First-principles data

- Ga6Te5S, sheet: PBE+D3 (remark: doubtful) ionization potential 5.48 eV
- alpha-zirconium monosilicide (Pnma): LDA density of states within about 0.2 eV of the Fermi level 0.279 states/eV per atom